DFT results

With r2SCAN meta-GGA, we obtain for Cr2IrAu5 [I4/mmm] an average volume per atom of 16.3 Å3/atom.